An In_{Sc} center in Cs1 S2 Sc1 in P6₃/mmc, no. 194 (on 1 of 8 sublattice sites) was studied in hybrid DFT (HSE06), where its calculated widest gap near the Fermi level equals 2.377 eV and its calculated gap between filled and empty levels equals 2.377 eV.
Ir3 Mg1 Sb4 Sr2 in C222, no. 21 was studied in DFT (r2SCAN), where its density of states within about 0.4 eV of the Fermi level equals 0.478 states/eV per atom.
Pb3SnSe2Te2 in Cm was studied in TM (remark: doubtful: it includes the strain energy of another functional's geometry), where its energy of formation equals -0.43 eV per atom.
PdGa in P213 was studied in N12, where its density of states within about 0.2 eV of the Fermi level equals 0.277 states/eV per atom.
Within HSEsol, the (110) surface plane of Au1 Ir1 Ti4 in P4/mmm, no. 123 (4.3-Å-thick slab) is found to have a calculated band gap of 0.00 eV.
F3 Li2 Rb1 in Immm, no. 71 was studied in r²SCAN+SOC (remark: doubtful), where its hole mass (harmonic mean over directions) equals 2.310 m_e.
Within DFT-PBEsol, the (010) surface plane of Ni1 Si2 Zr2 in C2/m, no. 12 (7.7-Å-thick slab) is found to have a density of states within about 0.2 eV of the Fermi level of 0.750 states/eV per atom.
Within DFT-PBEsol, the (110) surface plane of Sn2 Sr1 Te3 in Pmc2₁, no. 26 (8.0-Å-thick slab) is found to have an electron affinity of 3.53 eV.
Within BLYP, the (10-10) surface of BaRh2Sn in P63/mmc (11.8 Å film) is found to have a density of states within about 0.2 eV of the Fermi level of 0.781 states/eV per atom.
Within PBEsol+DMFT, C1 Mo3 N1 Ru1 in C2, no. 5 is found to have a largest lasting moment of a d shell in the paramagnet of 0.126 μB, a largest instantaneous moment of a d shell of 1.752 μB and a mass enhancement of the quasiparticles of 1.151.
ordered CdTe₀.₅Se₀.₅ in Pmc2₁, no. 26 was studied in hybrid DFT (HSE06), where its calculated band gap equals 1.41 eV.
Within r²SCAN+rVV10, a sheet of chromium(III) oxychloride in Pmmn, no. 59 (1 monolayer) is found to have an ionization potential of 6.47 eV.
A neutral Ta vacancy in TaMo2 in P-3m1 (36-atom cell) was studied in r²SCAN+SOC, where its density of states within about 0.4 eV of the Fermi level equals 0.602 states/eV per atom.
Within DFT-PBEsol, a neutral Ag_{Al} center in Ag1 Al2 Au1 O4 in P6̄m2, no. 187 (32-atom supercell, elemental reference states) is found to have a defect formation energy of 8.70 eV.
Within DFT-PBEsol, a neutral C interstitial in Zr2AuAg in P4/mmm (32-atom cell, from the pure elements) is found to have a defect formation energy of -0.24 eV.
A neutral Cu interstitial in CdHgZn2Te4 in Amm2 (32-atom cell, from the pure elements) was studied in DFT (r2SCAN), where its defect formation energy equals 1.99 eV.